Calculated properties

r2SCAN+rVV10 run on monoclinic Li4CdZnIn4Se4S6 (No. 5) finished: magnetic moment per atom = 0.0 μ_B/atom
r2SCAN run on tetragonal PdPt5 (No. 123) (remark: the magnetic order is undecided) finished: magnetic moment per atom = 0.2 μ_B/atom
r2SCAN+rVV10 run on GaV(P2O7)2 (P21) finished: magnetic moment per atom = 0.0 μ_B/atom
r2SCANh run on CsTh2I5 (P-1) finished: mean atomic volume = 45 A^3/atom
r2SCAN run on Th8C4O (P3m1) finished: mean atomic volume = 24 A^3/atom
r2SCAN run on VO(AsO4) (Cc) finished: ΔE_f = -1.9 eV atom⁻¹
r2SCAN run on rhombohedral Zn3BeS4 (No. 160) (remark: no self-trapped carrier was found) finished: self-trapping energy of the hole polaron = 0.00 eV
r2SCAN run on monoclinic Ag3MgAu6Al2O6 (No. 8) finished: ΔE_f = -1.3 eV atom⁻¹